{"formula": "Pd₄Au₄Bi", "sg": "No. 139", "xc": "PET-OMAD-S (machine-learned potential)", "V/N [Å³/atom]": 16.6}